Calculated properties

Within r2SCAN-D4//ωB97X-D3(BJ), the gas-phase dissociative ionization e⁻ + Te(OH)(OMe) → Te(OH)⁺ + OCH3 + 2 e⁻ (remark: not checked against measurements) is found to have a thermodynamic energy threshold E_thr at 0 K of 10.72 eV.
the gas-phase dissociative electron attachment e⁻ + BH(NH3) → B(NH3) + H⁻ was studied in CCSD(T)//ωB97X-D3(BJ) (remark: not checked against measurements; a ground state's spin is unsure; spin-contaminated), where its thermodynamic energy threshold E_thr at 0 K equals 2.82 eV.
Within ωB97M-V//ωB97X-D3(BJ), the gas-phase dissociative ionization e⁻ + TiCl2(NEt2) → TiCl(NEt2)⁺ + Cl + 2 e⁻ (remark: not checked against measurements) is found to have a thermodynamic energy threshold E_thr at 0 K of 11.07 eV.
Within r2SCAN-D4//ωB97X-D3(BJ), the appearance of Cl⁺ from gaseous MnOCl under electron impact (co-products: MnO + 2 e⁻) (remark: not checked against measurements) is found to have a thermodynamic energy threshold E_thr at 0 K of 16.55 eV.
Within B2GP-PLYP-D3(BJ)//ωB97X-D3(BJ), the gas-phase dissociative electron attachment e⁻ + MoO2(OiPr) → MoO2⁻ + OiPr (remark: not checked against measurements) is found to have a thermodynamic energy threshold E_thr at 0 K of 2.83 eV.
the gas-phase dissociative ionization e⁻ + ScCl3(NCMe) → ScCl3 + MeCN⁺ + 2 e⁻ (NCMe: acetonitrile) was studied in B2GP-PLYP-D3(BJ)//ωB97X-D3(BJ) (remark: not checked against measurements), where its thermodynamic energy threshold E_thr at 0 K equals 13.53 eV.
Within B2GP-PLYP-D3(BJ)//ωB97X-D3(BJ), the gas-phase dissociative electron attachment e⁻ + ZnEt(NEt2) → Zn(NEt2) + C2H5⁻ (remark: not checked against measurements) is found to have a thermodynamic energy threshold E_thr at 0 K of 3.30 eV.
Within CCSD(T)//ωB97X-D3(BJ), the gas-phase dissociative electron attachment e⁻ + TiOF → TiF + O⁻ (remark: not checked against measurements; some of this molecule's thresholds have a large triples correction) is found to have a thermodynamic energy threshold E_thr at 0 K of 5.64 eV.